DFT results

RaLaY4O8 [Pmn21] by r2SCAN -> density 6.56 g/cm³, energy above competing phases 86 meV/atom, cohesive energy 6.71 eV/atom, states at Fermi level 0.11 per eV per atom
Ga24TaB7N32 [P1, #1] by HSE06 -> computed band gap 1.8 eV
CuTaWO6 [P-421m] by HSE06 -> computed least direct gap 2.61 eV, computed band gap with spin-orbit coupling 2.37 eV, density 8.04 g/cm³, energy above competing phases 53 meV/atom
GaAlSb2 [P-4m2], (114) surface by r2SCAN+rVV10 -> ionization energy 4.9 eV
Nd3SbSe3 [R3c, #161] by r2SCAN (remark: 4f moments left out) -> magnetic moment 0.0 μB per atom
FeAl [P21/m, #11] by r2SCAN, from the Fermi surface -> mean plasma frequency 2.82 eV
CdBe3S4 [P21, #4] by HSE06 -> computed least direct gap 4.55 eV
Cd3BeTe4 [P-43m, #215] by r2SCAN+rVV10 -> volume 31 Å³ per atom
RuIrSbTeS2 [P21, #4], neutral Te monovacancy by r2SCAN+rVV10 -> change of the net moment by a vacancy 0.00 μB
Li2BeGeS4 [I-4, #82] by G0W0 with spin-orbit coupling -> computed band gap 4.7 eV
LiMgScTe3 [P6322, #182] by r2SCAN+rVV10 -> magnetic moment 0.0 μB per atom
Zr3Al [Pm-3m] by r2SCAN -> magnetic moment 0.0 μB per atom
ordered In0.5Al0.5F2 [C2/c, #15] by r2SCAN -> formation energy -3.2 eV per atom
Sr2MgSi2 [P4/mbm, #127] by r2SCAN -> volume 27 Å³ per atom
NbCr2C2 [Cmcm, #63] by r2SCAN -> density 6.69 g/cm³, energy above competing phases 189 meV/atom, cohesive energy 5.80 eV/atom, states at Fermi level 0.43 per eV per atom
GaSn3I5Cl4 [P-3, #147] by r2SCAN -> magnetic moment 0.0 μB per atom
Fe9B2As4 [I-42m, #121] by r2SCAN -> volume 12 Å³ per atom
Cd3ZnO4 [R32] by r2SCAN+rVV10 -> shear modulus 14 GPa, Young's modulus 41 GPa
HfZnSi [I4/mmm, #139] by LDA -> shear modulus 75 GPa, Young's modulus 192 GPa
Ba2PdH4 [P1, #1], (011)-oriented surface by r2SCAN+rVV10 (remark: may be polar) -> surface energy 0.7 J/m²
MnUO4 [Cmmm, #65] by r2SCAN -> magnetic moment 0.8 μB per atom
stibnite Sb2S3 [Pnma, #62] by r2SCAN+rVV10 -> shear modulus 17 GPa, Young's modulus 42 GPa
BaZnSe2 [Pnma] by r2SCAN -> density 5.29 g/cm³, cohesive energy 3.72 eV/atom
MnNi2Al3 [P-3m1, #164] by r2SCAN -> formation energy -0.5 eV per atom
In4Al2S9 [Cmc21], (010) surface, against: water by r2SCAN+rVV10 -> semilocal ionisation energy 6.92 eV, semilocal electron affinity 4.75 eV
Ba2HfS6 [P21], no spin by r2SCAN+rVV10 -> formation energy -1.7 eV per atom
MgBe4Se2S3 [C2] by r2SCAN+rVV10 -> shear modulus 48 GPa, Young's modulus 120 GPa
InSnTaS6 [P312, #149] by r2SCAN -> magnetic moment 0.0 μB per atom
Mg24Zn4CrV3O32 [P4/mmm, #123] by r2SCAN+U -> formation energy -2.7 eV per atom
HgGaS2Cl [Pmn21, #31], (010)-oriented surface by band alignment in G0W0 (on r2SCAN's bands) -> ionisation energy by G0W0 at the most stable face 8.03 eV, electron affinity by G0W0 5.48 eV
ScTi8O6 [P-3m1, #164], (0001)-oriented surface by r2SCAN -> work function 4.6 eV
Hf9C8O2 [R-3m, #166], (0001)-oriented surface by r2SCAN+rVV10 -> surface energy 0.5 J/m²